Computed values

ZrO2 (amorphous), one Kr atom, guest at the saddle point in one glass model's migration bottleneck, inside a ring with 5 Zr and 5 O members, centred 1.78 Å from the nearest atom before gas insertion, tightest contact Kr to O 2.50 Å by r2SCAN+rVV10 (remark: a learned potential made the glass; bonds of the glass change; a lower path may be missing) -> Bader charge on Kr -0.02 e, maximum atomic displacement of the glass 1.72 angstrom, glass strain energy 3.57 eV
amorphous SiBCN with 8% H (modelled as Si28B24N54C8H10), one Kr atom, at one cell's bottleneck, in a ring of 8 Si, 3 B and 11 N atoms, centred 1.94 Å from the nearest atom of the undisturbed glass, closest contact Kr to H 2.37 Å, at the transition state by r2SCAN+rVV10 (remark: the glass is a bond-switching model) -> Bader charge on Kr 0.00 e, maximum atomic displacement of the glass 0.75 angstrom, glass strain energy 0.79 eV
amorphous sp²-bonded BN, one Kr atom, at one cell's bottleneck, in a ring of 7 B and 7 N atoms, centred 1.55 Å from the nearest atom of the undisturbed glass, closest contact Kr to B 2.43 Å, at the transition state by r2SCAN+rVV10 (remark: the glass is a bond-switching model; bonds of the glass change) -> Bader charge on Kr 0.01 e, maximum atomic displacement of the glass 1.12 angstrom, glass strain energy 2.14 eV
AlN (amorphous), one Kr atom, saddle-point configuration at one amorphous cell's bottleneck, nearest atom 0.98 Å from the bottleneck center in the gas-free matrix, minimum penetrant–matrix distance Kr–Al 2.46 Å by r2SCAN+rVV10 (remark: a learned potential made the glass; bonds of the glass change; a lower path may be missing) -> Bader charge on Kr -0.16 e, maximum atomic displacement of the glass 2.03 angstrom, glass strain energy 6.39 eV
amorphous SiO2, one Kr atom, at one cell's bottleneck, in a ring of 7 Si and 7 O atoms, centred 2.11 Å from the nearest atom of the undisturbed glass, closest contact Kr to O 2.77 Å, at the transition state by r2SCAN+rVV10 (remark: a learned potential made the glass) -> Bader charge on Kr 0.02 e, maximum atomic displacement of the glass 0.75 angstrom, glass strain energy 0.73 eV
Si44N62H26 supercell representing amorphous SiN:H with 20 at% H, one Kr atom, at rest in the deepest energy well of a single cell, centered 0.73 Å from the closest atom of the undisturbed matrix, with a closest contact of 2.29 Å between Kr and H by r2SCAN+rVV10 (remark: the glass is a bond-switching model) -> Bader charge on Kr 0.00 e, maximum atomic displacement of the glass 3.91 angstrom, glass strain energy 0.29 eV, residual strain energy E_strain after removing the gas 0.13 eV
amorphous Si2N2O, one Kr atom, at one cell's bottleneck, in a ring of 6 Si, 5 N and 1 O atoms, centred 1.81 Å from the nearest atom of the undisturbed glass, closest contact Kr to N 2.46 Å, at the transition state by r2SCAN+rVV10 (remark: a learned potential made the glass) -> Bader charge on Kr -0.03 e, maximum atomic displacement of the glass 0.66 angstrom, glass strain energy 2.45 eV
hydrogenated amorphous silicon carbonitride (SiCN:H) with 39% H (modelled as Si36N22C28H54), one Kr atom, at one cell's lowest site, centred 2.82 Å from the nearest atom of the undisturbed glass, closest contact Kr to H 2.85 Å, at rest by r2SCAN+rVV10 (remark: the glass is a bond-switching model) -> Bader charge on Kr 0.00 e, maximum atomic displacement of the glass 0.08 angstrom, glass strain energy 0.00 eV